{"formula": "PbHfO3/La0.5Bi0.5Al0.25Lu0.75O3 on PbHfO3(001)", "xc": "a dielectric-dependent hybrid+SOC", "calculated energy gap of PbHfO3 [eV]": 3.484, "calculated energy gap of La0.5Bi0.5Al0.25Lu0.75O3 [eV]": 4.109}
{"formula": "LaNi2(110)/AlAs(110) junction", "xc": "r2SCAN+rVV10", "smallest cross-interface atomic separation [Å]": 2.30, "dipole-induced potential shift at the interface [eV]": -1.99}